PBEsol+D3(BJ) predicts that TeAsI in No. 11 (-1.2% biaxial strain in the (100) plane) has an electron effective mass of 0.23 electron masses. DFT (PBEsol) predicts that V3NiN in No. 221 has a volume of 11.2 Å³ per atom. DFT (PBEsol) predicts that ordered In0.5Al0.5P0.5As0.5 in No. 25 (at 3 GPa) has a lattice constant a of 4.016 Å, a lattice constant b of 4.043 Å, a lattice constant c of 5.689 Å, a density of 4.452 g/cm³, a mean distance to the nearest neighbour of 2.418 Å and a shortest distance from P to its first shell of neighbours of 2.368 Å. optPBE-vdW predicts that BaMg2AgSi in No. 107 has a density of states within about 0.2 eV of the Fermi level of 0.450 states/eV per atom.